The reaction MoCl5 → MoCl5* (between the inhibitors) at a full inhibitor layer of FC6H4NH2 (bound by FC6H4NH2 → C6H5NF* + ½ H2; 2.7 per nm²) on W(110) (clean surface) (simulation cell cross-section 1.48 nm²) was studied in r2SCAN+rVV10 (remark: not checked against measurements; the inhibitors move aside, over an unknown barrier; the top may be a constrained point on the way into the layer), where its transition-state energy referenced to the reactants at infinite separation equals -0.34 eV.